Computed values

## ordered Si$_{0.5}$Ge$_{0.5}$ in No. 115, bismuth replacing germanium (next to 4 Si), substituted fraction x = 1/32
hybrid DFT (HSE06) results
remark: doubtful: it includes the strain energy of another functional's geometry
ΔE$_{sub}$: 1.71 eV